Compound  Symmetry  Case  Method  Mean density of states in a window of roughly ±0.2 eV centred on E_F [states/eV per atom]
CuPtLa₂Ge₄(010) surface  Amm2, No. 38  6.5 Å thick  N12  0.711